{"compound": "aqueous conversion of [Zn(HPO4)(H2O)5] (octahedral, singlet, ligand bound by 1 phosphoryl O, protonated at phosphoryl O) to [Zn(HPO4)(H2O)4] (trigonal bipyramidal, singlet, ligand bound by 1 phosphoryl O, protonated at phosphoryl O)", "system": "balanced by liquid water; ligand, in any protonation state: phosphate", "method": "r2SCAN-D4/SMD//B3LYP-D4 with no outer waters", "remark": "not checked against measurements", "ΔG° at 25 °C [kJ/mol]": 10.0}
{"compound": "aqueous conversion of [Co(C6H4O2)2]²⁻ (distorted tetrahedral, quartet, ligand bound by 4 phenolic O) to [Co(C6H4O2)(C6H5O2)(OH)]²⁻ (tetrahedral, quartet, ligand bound by 3 phenolic O, protonated at phenolic O)", "system": "balanced by liquid water; ligand, in any protonation state: catecholate", "method": "LC-ωPBE-D3(BJ)/SMD//B3LYP-D4 with no outer waters", "remark": "not checked against measurements", "ΔG° at 25 °C [kJ/mol]": 24.3}